First-principles data

* Ge3Si3N8 (space group C2, No. 5), Sb-on-Ge substitution (SbGe) (site 1 of 2), 1/6 substitution: MACE-MPA-0 (machine-learned potential) substitution energy 2.44 eV
* Nb2MoCN2 (space group P-6m2, No. 187), In-on-Mo substitution (InMo), 1/4 substitution: DFT-PBE substitution energy 3.82 eV
* ZrTi3O8 (space group Pm, No. 6), Ta-on-Ti substitution (TaTi) (site 3 of 3), 1/6 substitution: DFT-PBEsol substitution energy 1.31 eV
* cobalt orthosilicate (space group I4_1/amd, No. 141), Al-on-Si substitution (AlSi), 1/4 substitution: DFT-PBE substitution energy -0.04 eV
* B2 nickel monoaluminide, Zn-on-Al substitution (ZnAl), 1/16 substitution: DFT-PBE (remark: doubtful: it includes the strain energy of another functional's geometry) substitution energy 0.83 eV
* NiAg2Cu2Al5 (space group Cm, No. 8), Zn-on-Al substitution (ZnAl) (next to 4 Ag, 1 Cu and 1 Ni), 1/15 substitution: DFT-r2SCAN (remark: doubtful: it includes the strain energy of another functional's geometry) substitution energy 0.27 eV
* IrO2 (space group P42/mnm), F substituting for O, 1 in 16: DFT (LDA) (remark: doubtful: it includes the strain energy of another functional's geometry) substitution energy 0.76 eV
* indium antimonide (space group Cmcm, No. 63), Sn-on-In substitution (SnIn) (next to 6 Sb), 1/12 substitution: WC (remark: doubtful: it includes the strain energy of another functional's geometry) substitution energy 0.03 eV
* aktashite (Cu6Hg3As4S12), O-on-S substitution (OS) (site 4 of 4), 1/12 substitution: BLYP (remark: doubtful: it includes the strain energy of another functional's geometry) substitution energy -0.75 eV
* In2GaAlN4 (space group I-4, No. 82), Sn-on-In substitution (SnIn) (site 2 of 2), 1/8 substitution: DFT-PBEsol substitution energy 0.76 eV
* W2SSe3 (space group P3m1, No. 156), Br-on-S substitution (BrS), 1/4 substitution: PBE+D3(BJ) substitution energy 1.84 eV
* Al2SeS (space group P-6m2), P substituting for S, 1 in 8: PBE+D3(BJ) substitution energy 2.13 eV
* Pb3S2Se (space group P-3m1), Bi substituting for Se, 1 in 4: MACE-MPA-0 (machine-learned potential) substitution energy 1.96 eV
* AlSc4N5 (space group I4/m, No. 87), C-on-N substitution (CN) (next to 2 Al and 4 Sc), 1/15 substitution: DFT-r2SCAN substitution energy 4.14 eV
* NbWSe4 (space group P-6m2, No. 187), As-on-Se substitution (AsSe) (next to 3 Nb), 1/16 substitution: MACE-MPA-0 (machine-learned potential) (remark: doubtful: it includes the strain energy of another functional's geometry) substitution energy 1.48 eV
* Pb3Se2Te (space group C2/m, No. 12), Na-on-Pb substitution (NaPb) (site 2 of 2), 1/15 substitution: DFT-PBE (remark: doubtful) substitution energy -0.55 eV
* Y2TaNbO8 (space group C2, No. 5), Br-on-O substitution (BrO) (site 1 of 4), 1/16 substitution: r2SCAN+rVV10 (remark: doubtful: it includes the strain energy of another functional's geometry) substitution energy 5.66 eV
* BeZnO2 (space group I-42d, No. 122), Au-on-Zn substitution (AuZn), 1/10 substitution: DFT-r2SCAN (remark: doubtful: it includes the strain energy of another functional's geometry) substitution energy 5.08 eV
* CuAl2-type Zr2Ni, Hf-on-Zr substitution (HfZr), 1/16 substitution: MACE-MPA-0 (machine-learned potential) substitution energy -0.04 eV
* boron nitride, Sn-on-B substitution (SnB) in a sheet, 1/16 substitution: MACE-MPA-0 (machine-learned potential) substitution energy 4.04 eV
* HfZrTi2N4 (space group P-1), Bi substituting for Ti, 1 in 8: MACE-MPA-0 (machine-learned potential) substitution energy 7.92 eV
* Li5CuCl6 (space group P3m1, No. 156), Mg-on-Li substitution (MgLi) (site 2 of 5), 1/15 substitution: DFT (LDA) (remark: doubtful: it includes the strain energy of another functional's geometry) substitution energy 2.83 eV
* CdZn3S3Se (space group Cm, No. 8), Sb-on-Se substitution (SbSe), at a (001) biaxial strain of +1.6% (ordered structure's axes), site fraction 1/4: vdW-DF-cx (remark: doubtful: it includes the strain energy of another functional's geometry) substitution energy 2.45 eV
* In3GaTe4 (space group I-42m), Al substituting for Ga, 1 in 4: DFT-PBEsol substitution energy -0.32 eV
* willemite-II Si3N4 (space group I-43d), Bi substituting for Si, 1 in 12: PET-OMat-S (machine-learned potential) substitution energy 6.75 eV
* dihafnium sulfide (space group P6_3/mmc, No. 194), N-on-S substitution (NS), 1/8 substitution: DFT-PBE substitution energy 0.83 eV
* zinc aluminate spinel (space group Fd-3m, No. 227), Sn-on-Al substitution (SnAl), 1/8 substitution: rev-vdW-DF2 (remark: doubtful: it includes the strain energy of another functional's geometry) substitution energy 6.95 eV
* TiSnS4 (space group P2/m, No. 10), Nb-on-Sn substitution (NbSn), 1/4 substitution: r2SCAN+rVV10 (remark: doubtful: it includes the strain energy of another functional's geometry) substitution energy -2.24 eV
* chalcopyrite silver gallium telluride, Pb-on-Ag substitution (PbAg), 1/8 substitution: PBE+D3 (remark: doubtful: the cell isn't fully relaxed) substitution energy 1.08 eV
* Sn4S5Se3 (space group Pm, No. 6), I-on-Se substitution (ISe) (site 3 of 3), 1/6 substitution: PBE+D3(BJ) (remark: doubtful) substitution energy -0.12 eV
* Sn2S3Se (space group P3m1, No. 156), As-on-Se substitution (AsSe), 1/4 substitution: r2SCAN+D3(BJ) (remark: doubtful: it includes the strain energy of another functional's geometry) substitution energy 1.79 eV
* PbSn2O3 (space group P21/m), Bi substituting for Sn (site 2 of 2), 1 in 8: MACE-MPA-0 (machine-learned potential) (remark: doubtful: it includes the strain energy of another functional's geometry) substitution energy 1.03 eV